compound, symmetry, method, remark, result
C4H10, No. 14, HSE06+D3, doubtful, electron effective mass m* 1.95 m0
ZnCoTaSc, No. 99, DFT (r2SCAN), "doubtful: the cells may be in different spin or electronic states, so their differences needn't come from the stated change", D_calc 9.177 g cm⁻³; mean nearest-neighbor separation 2.671 angstrom; lattice parameter a 3.127 angstrom; cell parameter along the c axis 6.483 angstrom; mean bond length between the Ta site and its 13 nearest neighbours 2.828 angstrom